tetragonal NbTlNa2O4 (space group I-42m, tetragonal), (110) plane strained biaxially by +2%, remaining dimensions unchanged; mBJ; directional harmonic mean hole mass ⟨1/mh*⟩⁻¹ 2.401 m0
cinnabar (HgS) (space group P3221), +3% shear strain between [1-100] and [11-20]; MS0; directional harmonic mean hole mass ⟨1/mh*⟩⁻¹ 1.101 m0
cubic silver tantalate (AgTaO3) (space group Pm-3m, cubic), keeping the KTaO3 lattice; r2SCAN meta-GGA; directional harmonic mean hole mass ⟨1/mh*⟩⁻¹ 1.637 m0; Hill-averaged shear modulus GH 96.76 GPa; VRH Young's modulus 250.6 GPa; elastic stiffness constant C11 416.1 GPa; elastic stiffness constant C12 97.10 GPa
hexagonal CuLaO2 (space group P6_3/mmc, hexagonal); TASK (remark: doubtful); directional harmonic mean hole mass ⟨1/mh*⟩⁻¹ 3.139 m0